Simulation summary

Calculations on the (010) surface of Y6C2N in C2/m (7.1 Å film) with BEEF-vdW yield a calculated E_gap of 0.00 eV. With r2SCAN, we obtain for the trigonal Pb2SrTe3 (11-20) surface in P-3m1 (9.2 Å thick layer) a surface formation energy of 0.37 J m⁻². With PBEsol+D3(BJ), we obtain for MgBeC in F-43m (remark: doubtful: it includes the strain energy of another functional's geometry) a Mg2C–Be2C mixing energy (Fm-3m endmembers as reference) of 216.8 meV/atom. With PET-OMAD-S (machine-learned potential), we obtain for a neutral Ru-on-Ti antisite (next to 4 Mo and 4 Ru) in Ti4MoRu3 in P4/mmm (32-atom cell, from the pure elements) a defect formation enthalpy ΔHf of 0.92 eV. With LDA, we obtain for a 2D form of stibnite diantimony trisulfide in Pnma (2 layers thick) a conduction band minimum below the vacuum level of 4.38 eV. Calculations on TaSe2 in P-6m2 with HISS yield a density of electronic states g(E) within roughly 0.4 eV on either side of the Fermi level of 0.536 states/eV per atom. Calculations on the point defect As_S in tetragonal magnesium monosulfide in P42/mnm (1 of 16 replaced) with PBEsol yield a total spin moment ms of the cell of 0.997 μB and a largest local magnetic moment (spin contribution) of 0.323 μB. Calculations on a (100)-oriented slab of Pd3W (approximately 9 Å in thickness, {0001}-oriented with respect to the parent hexagonal axes) with PBEsol yield a density of electronic states g(E) within roughly 0.2 eV on either side of the Fermi level of 0.834 states/eV per atom. With PBEsol+DMFT, we obtain for a neutral Te vacancy (next to 1 Cr, 1 Sn and 2 V) in V3CrSnTe8 in R3m (26-atom cell) a largest persistent d-electron local moment in the paramagnet of 3.749 μB and a maximum instantaneous local moment of a d shell of 3.916 μB. Calculations on the orthorhombic CuNiY (100) surface in Pmma (10.0 Å thick layer) with optPBE-vdW (remark: doubtful: it includes the strain energy of another functional's geometry) yield a surface formation energy of 1.43 J m⁻². With HSE06, we obtain for the monoclinic Ba5As2 (001) surface in C2/c (8.6 Å thick layer) a density of electronic states g(E) within roughly 0.2 eV on either side of the Fermi level of 0.618 states/eV per atom. With PBEsol, we obtain for hexagonal tricopper germanide in P63/mmc an E_f of -0.03 eV/atom.